- TiN (space group Fm-3m), F trapped at a vacancy of N, F next to 6 Ti and 12 N, including the vacancy's formation, F taken from F2 gas, removed N referred to the pure element: r2SCAN meta-GGA (remark: not checked against measurements) solution energy without ZPE correction -0.29 eV, dissolution energy including zero-point vibrational energy -0.28 eV
- amorphous SiOCN with 11 at.% H (Si40O40N18C10H14 model), one CO molecule, at one cell's lowest site, centred 3.05 Å from the nearest atom of the undisturbed glass, closest contact C to H 2.34 Å: r²SCAN+rVV10 (remark: not checked against measurements; the glass is a bond-switching model; for the intact gas, which may also react with the glass) ΔE_sol (free gas → dissolved state, negative if exothermic) -0.37 eV, change in zero-point energy on dissolution 0.03 eV
- phosphosilicate glass with one P to eight Si (modelled as Si32P4O74), one Xe atom, at one cell's lowest site, centred 3 Å from the nearest atom of the undisturbed glass, closest contact Xe to O 3.21 Å: r²SCAN on r²SCAN+rVV10 geometries (remark: not checked against measurements; the glass is a bond-switching model) ΔE_sol (free gas → dissolved state, negative if exothermic) 0.19 eV
- interstitial Ni in a-SiCN:H with 39 at.% H, charge -1, Fermi level at mid-gap, mean over cells' lowest sites: HSE06 on r²SCAN geometries (remark: not checked against measurements; the glass is a bond-switching model) solution energy relative to an isolated Ni atom -1.42 eV
- W (space group Im-3m), interstitial C, most stable site, C next to 6 W, C taken from CH4 with release of H2: PBEsol on rescaled r²SCAN geometries (remark: the same calculation in r2SCAN missed its lab check on heats of solution) solution energy without ZPE correction 3.29 eV, solution energy E_sol with r²SCAN ZPE 2.76 eV
- amorphous Si40C44H60 (SiC:H, [H] = 42 at.%), one Xe atom, at one cell's lowest site, centred 2.87 Å from the nearest atom of the undisturbed glass, closest contact Xe to H 2.90 Å: r²SCAN+rVV10 (remark: not checked against measurements; the glass is a bond-switching model) ΔE_sol (free gas → dissolved state, negative if exothermic) -0.39 eV, change in zero-point energy on dissolution 0.01 eV
- added sodium atom in amorphous SiO2 of normal density made by bond switching, charge 0, mean over cells' lowest sites: r²SCAN+rVV10 on r²SCAN geometries (remark: not checked against measurements; the glass is a bond-switching model; charge or spin leaves the guest in some cells) dissolution energy relative to bulk Na 0.57 eV, solution energy relative to an isolated Na atom -0.56 eV
- platinum (space group Fm-3m), bound vacancy–chlorine pair, Cl next to 9 Pt, including the vacancy's formation, Cl taken from HCl with release of H2: r2SCAN meta-GGA (remark: not checked against measurements; run without spin, though r2SCAN would give the crystal moments) solution energy without ZPE correction 3.57 eV, dissolution energy including zero-point vibrational energy 3.55 eV
- interstitial Rh in amorphous Ru50Ti50, relaxed from the largest voids, mean over sites: PBEsol on r²SCAN geometries (remark: not checked against measurements; a learned potential made the glass) dissolution energy relative to bulk Rh -0.85 eV, E_sol at the saddle point of the easiest hop, referenced to bulk Rh 0.47 eV
- hydrogenated amorphous silicon (a-Si:H) containing 10% hydrogen (H12Si108 supercell), one HCl molecule, at one cell's lowest site, centred 2.52 Å from the nearest atom of the undisturbed glass, closest contact H to Si 2.49 Å: r²SCAN on r²SCAN+rVV10 geometries (remark: not checked against measurements; a learned potential made the glass; for the intact gas, which may also react with the glass) ΔE_sol (free gas → dissolved state, negative if exothermic) -0.03 eV
- single Na interstitial in densified amorphous SiO2, charge +1, Fermi level at mid-gap, mean over cells' lowest sites: r2SCAN meta-GGA (remark: not checked against measurements; the glass is a bond-switching model) dissolution energy relative to bulk Na -1.93 eV, solution energy relative to an isolated Na atom -3.00 eV
- an extra Zn atom in amorphous SiO2 of low density, charge +2, Fermi level at mid-gap, mean over cells' lowest sites: r2SCAN meta-GGA (remark: not checked against measurements; the glass is a bond-switching model) dissolution energy relative to bulk Zn 3.26 eV, solution energy relative to an isolated Zn atom 1.79 eV
- titanium trialuminide (space group I4/mmm), V_Al–N complex, the lowest of the inequivalent Al sites, N next to 3 Al and 2 Ti, including the vacancy's formation, N taken from N2 gas, removed Al referred to the pure element: r2SCAN meta-GGA (remark: not checked against measurements) solution energy without ZPE correction 0.60 eV, dissolution energy including zero-point vibrational energy 0.62 eV
- CoSi (space group P213), C trapped at a vacancy of Co, C next to 2 Co and 4 Si, including the vacancy's formation, C taken from diamond, removed Co referred to the pure element: r2SCAN meta-GGA (remark: not checked against measurements) solution energy without ZPE correction 4.97 eV
- amorphous SiO2 of low density, one Xe atom, at one cell's lowest site, centred 3.6 Å from the nearest atom of the undisturbed glass, closest contact Xe to O 3.62 Å: r²SCAN on r²SCAN+rVV10 geometries (remark: not checked against measurements; the glass is a bond-switching model) ΔE_sol (free gas → dissolved state, negative if exothermic) -0.08 eV
- one Sr atom dissolved in the fluorosilicate dielectric (SiOF) with 7% F, charge 0, mean over cells' lowest sites: r²SCAN+rVV10 on r²SCAN geometries (remark: not checked against measurements; the glass is a bond-switching model) dissolution energy relative to bulk Sr -0.82 eV, solution energy relative to an isolated Sr atom -2.79 eV